With DFT (r2SCAN), we obtain for BiAl(BO3)2 (R-3) a D_calc of 5.76 g/cm^3, an energy above the convex hull of competing phases of 3 meV/atom and an atomisation energy per atom of 6.01 eV atom⁻¹.

Calculations on TiMn2B4 (Immm) with DFT (r2SCAN) yield a D_calc of 5.61 g/cm^3, an energy above the convex hull of competing phases of 31 meV/atom, an atomisation energy per atom of 5.84 eV atom⁻¹ and an electronic DOS g(EF) of 0.26 per eV per atom.

Calculations on BaP3 (P21/c) with DFT (r2SCAN) yield a D_calc of 3.76 g/cm^3, an energy above the convex hull of competing phases of 10 meV/atom and an atomisation energy per atom of 3.88 eV atom⁻¹.

Calculations on Zr2NbC3 (Immm) with DFT (r2SCAN) yield a D_calc of 6.96 g/cm^3, an energy above the convex hull of competing phases of 7 meV/atom, an atomisation energy per atom of 7.67 eV atom⁻¹ and an electronic DOS g(EF) of 0.25 per eV per atom.